extra hydrogen atom in an interstitial position near the boundary between Al₂O₃ (amorphous) and MoS₂ (monolayer), 0.4 Å into the monolayer MoS2 from interface 2, bonded to 1 S at charge +1, bonded to 1 S at charge -1 by HSE06+D3(BJ) (remark: one site in one model; this method missed its lab check; includes rebonding) => optical (0 → -1) transition level above the monolayer MoS₂ VBM 2.04 eV, reorganisation energy released in charge state -1 after vertical charge transition from 0 0.24 eV, optical (-1 → 0) transition level above the monolayer MoS₂ VBM 1.60 eV, reorganisation energy released in charge state 0 after vertical charge transition from -1 0.21 eV, mass-weighted structural difference between the equilibrium geometries in charge states 0 and -1 4.9 amu^½ Å